Computed values

DD-PBE0 predicts that interstitial H in a-InGaZnO4 at a reduced density of 5.24 g/cm³ (structure 7, 168 atoms per cell) (remark: a learned potential made the glass; not checked against measurements) has a (+1/-1) transition level below the conduction band minimum (most stable site for each charge state, hydride only for charge -1) of -0.22 eV and a (+1/-1) charge transition level below the conduction band minimum, between the most stable site of each charge state of 0.36 eV.
HISS predicts that (O2)_i in a-InGaO (In:Ga = 1:2) (site bordering a void, molecular O2 with S = 1 for q = 0, O–In bond length 2.61 Å, other O without metal bonds) (remark: a learned potential made the glass; not checked against measurements, and a related check on crystals missed; one site in one model) has a (0/2-) charge transition level below the CBM of 1.19 eV, a (0/-) charge transition level below the CBM of 1.23 eV and a (-/2-) charge transition level below the CBM of 1.15 eV.
HISS gives N on O's site in amorphous In-Ga oxide (In:Ga = 2:1) (at an O site originally bonded to Ga at 1.90 Å, In at 2.03 Å, In at 2.18 Å) (remark: a learned potential made the glass; not checked against measurements, and a related check on crystals missed; one site in one model) a (+/-) charge transition level below the CBM of 0.50 eV and a (+/-) charge transition level above the VBM of 2.87 eV.
HSE06 (relaxed in HSE06) gives self-trapped holes (a peroxide at charge +2) in amorphous In-Ga-Zn oxide (In:Ga:Zn = 1:4:1) (on atoms within a few Å of an O site at the top of the valence band, originally bonded to Ga at 1.82 Å, Ga at 1.91 Å, In at 2.10 Å) (remark: a learned potential made the glass; not checked against measurements, and a related check on crystals missed; one site in one model; includes a lasting rearrangement of the glass) a (2+/0) charge transition level below the CBM of 1.96 eV, a (2+/+) charge transition level below the CBM of 1.48 eV, a (2+/0) charge transition level above the VBM of 1.10 eV and a (2+/+) charge transition level above the VBM of 1.59 eV.
HSE06 (relaxed in HSE06) gives N on O's site in amorphous Ga2O3 (at an O site originally bonded to Ga at 1.84 Å, Ga at 1.84 Å, Ga at 1.91 Å) (remark: a learned potential made the glass; not checked against measurements, and a related check on crystals missed; the RPA puts such levels lower in energy; one site in one model; may include the glass's own relaxation) a (+/-) charge transition level below the CBM of 2.00 eV.
HSE gives H interstitial in amorphous In-Ga-Zn-O (In:Ga:Zn = 1:3:2) (mean value over samples) (remark: a learned potential made the glass; not checked against measurements; the RPA puts such levels lower in energy) a (+1/-1) transition level below the conduction band minimum (most stable site for each charge state, hydride only for charge -1) of -0.60 eV.
DD-PBE0 predicts that N-doped amorphous In-Zn-O (one N_O, In:Zn = 5:1) (at the position of a host O atom formerly bound to In (2.04 Å), In (2.11 Å) and In (2.15 Å)) (remark: a learned potential made the glass; not checked against measurements, and a related check on crystals missed; one site in one model) has a (+/-) charge transition level below the CBM of 0.86 eV and a (+/-) charge transition level above the VBM of 1.52 eV.
HISS predicts that interstitial oxygen in amorphous gallium zinc oxide (Ga:Zn = 1:5) (site that at defect charge 0 hosts a peroxo group, with two O–Zn bonds of 2.03 and 2.04 Å from one O and two of 1.90 and 2.16 Å from the other) (remark: a learned potential made the glass; not checked against measurements, and a related check on crystals missed; one site in one model) has a (0/2-) charge transition level below the CBM of 1.76 eV and a (0/2-) charge transition level above the VBM of 1.65 eV.